Computed values

When the (100) surface of Cd₃Zn₂S₃Te₂ [I-4m2] (4.2 Å film) is calculated with DFT-HSE06, the theoretical energy gap is 2.35 eV.
When the (110) surface of Mg-Ni-Ag compound Mg₂NiAg [P4/mmm] (15.2 Å film) is calculated with DFT-r2SCAN, the theoretical energy gap is 0.00 eV.
When the (11-20) surface of Mn-Fe-Co compound Mn₂Fe₅Co [P3m1] (4.9 Å film) is calculated with DFT-HSE06, the theoretical energy gap is 0.00 eV.
We ran r²SCAN+SOC on the (110) surface of Mg-Pt-Ag-Ga compound MgPtAgGa [F-43m] (4.5 Å film) and found that its theoretical energy gap is 0.00 eV.